Simulation summary

## ordered Cs0.5K0.5InPb (P4mm)
DFT (r2SCAN) results
volume: 38.5 Å³ per atom

## Cu10InSn (C2/m), biaxially strained by -0.8% in the (010) plane
r2SCAN+SOC results
density of states within about 0.4 eV of the Fermi level: 0.269 states/eV per atom